Simulation summary

- Ta_Al at the Σ5 (310)[001] STGB of CsCl-type NiAl, substitutional at an Al site 1.9 Å from the GB plane, one solute per 0.78 nm²: r2SCAN meta-GGA (remark: not checked against measurements) segregation energy relative to a substitutional site in bulk NiAl (negative = favorable segregation) -0.52 eV